Simulation summary

Task: estimate the MACE-MPA-0 (machine-learned potential) result for Zr₃TiTa₆Si₈ (space group P1).
Answer: transverse speed of sound in a polycrystal 3.441 km/s and elastic Debye temperature 446.6 K

Q: What does PET-OMat-S (machine-learned potential) give for La3Ga6Si5Ge (space group R3)?
A: The transverse speed of sound in a polycrystal is 2.617 km/s and the elastic Debye temperature is 307.5 K.

Q: What does SevenNet-0 (machine-learned potential) give for V₂SnPtS₇Te (space group Cm)?
A: The transverse speed of sound in a polycrystal is 1.737 km/s and the elastic Debye temperature is 209.3 K.

Q: What does PET-OMAD-S (machine-learned potential) give for HfSc₃Ge₄Sb₄ (space group I4mm)?
A: The transverse speed of sound in a polycrystal is 2.687 km/s and the elastic Debye temperature is 323.5 K.

Q: What does PET-OMat-S (machine-learned potential) give for TaTi₃P₄ (space group C2)?
A: The transverse speed of sound in a polycrystal is 3.614 km/s and the elastic Debye temperature is 479.0 K.

Q: What does MACE-MPA-0 (machine-learned potential) give for Ag₂Au₆Ga₂Sb (space group Cm)?
A: The transverse speed of sound in a polycrystal is 0.868 km/s and the elastic Debye temperature is 110.8 K.

Task: estimate the r2SCAN result for Sc4Sb2PS (space group Cmmm).
Answer: transverse speed of sound in a polycrystal 3.337 km/s and elastic Debye temperature 392.4 K

Task: estimate the MACE-MPA-0 (machine-learned potential) result for La₃AlGa₄SnO₁₄ (space group P3).
Answer: transverse speed of sound in a polycrystal 2.666 km/s and elastic Debye temperature 374.2 K

Task: estimate the PET-OMat-S+D3(BJ) (machine-learned potential) result for YScAlInN₄ (space group P2/m).
Answer: transverse speed of sound in a polycrystal 4.281 km/s and elastic Debye temperature 626.0 K

Task: estimate the MACE-MPA-0 (machine-learned potential) result for TiTaNbMn₃ (space group I4/mmm).
Answer: transverse speed of sound in a polycrystal 3.071 km/s and elastic Debye temperature 424.8 K

Task: estimate the r2SCAN result for Pd3PtSe8 (space group R-3).
Answer: transverse speed of sound in a polycrystal 1.362 km/s and elastic Debye temperature 169.3 K

Task: estimate the PET-MAD-S 1.6+D3(BJ) (machine-learned potential) result for Zn₂Si₂PSbAs₂ (space group C2).
Answer: transverse speed of sound in a polycrystal 3.045 km/s and elastic Debye temperature 360.1 K

Q: What does PET-OMat-S (machine-learned potential) give for CuAg5Sn2Sb2 (space group Pm)?
A: The transverse speed of sound in a polycrystal is 1.231 km/s and the elastic Debye temperature is 149.6 K.

Q: What does PET-OMat-S (machine-learned potential) give for Cd₂Zn₂Hg₂S₅Te (space group P1)?
A: The transverse speed of sound in a polycrystal is 1.876 km/s and the elastic Debye temperature is 212.1 K.

Q: What does MACE-MPA-0 (machine-learned potential) give for Hf2WAlGa2 (space group C2/m)?
A: The transverse speed of sound in a polycrystal is 2.634 km/s and the elastic Debye temperature is 340.6 K.

Q: What does PBEsol give for Co₃Al (space group I4/mmm)?
A: The transverse speed of sound in a polycrystal is 3.106 km/s and the elastic Debye temperature is 467.0 K.

Task: estimate the PET-OMat-S (machine-learned potential) result for Zr₆Co₆Li₂Ni (space group Immm).
Answer: transverse speed of sound in a polycrystal 1.949 km/s and elastic Debye temperature 263.1 K

Q: What does PBEsol give for SrPbZr₃O₈ (space group Cm)?
A: The transverse speed of sound in a polycrystal is 2.696 km/s and the elastic Debye temperature is 361.8 K.

Q: What does r2SCAN give for CsPbIBr₂ (cesium lead iodide dibromide) (space group Cmc2₁)?
A: The transverse speed of sound in a polycrystal is 1.164 km/s and the elastic Debye temperature is 111.7 K.

Task: estimate the PET-OMat-S (machine-learned potential) result for CdInGaSiAs₄ (space group I-4).
Answer: transverse speed of sound in a polycrystal 2.458 km/s and elastic Debye temperature 275.8 K

Q: What does PBEsol give for MnNi₂ (space group I4₁/amd)?
A: The transverse speed of sound in a polycrystal is 3.308 km/s and the elastic Debye temperature is 493.7 K.

Q: What does MACE-MPA-0 (machine-learned potential) give for YScTaNbO₈ (space group P2)?
A: The transverse speed of sound in a polycrystal is 2.900 km/s and the elastic Debye temperature is 416.1 K.

Q: What does MACE-MPA-0 (machine-learned potential) give for PtAl₃InGa (space group I2₁2₁2₁)?
A: The transverse speed of sound in a polycrystal is 2.143 km/s and the elastic Debye temperature is 266.4 K.

Task: estimate the PET-OMAD-S (machine-learned potential) result for CdHg₄Se₂S₃ (space group C2).
Answer: transverse speed of sound in a polycrystal 1.393 km/s and elastic Debye temperature 157.0 K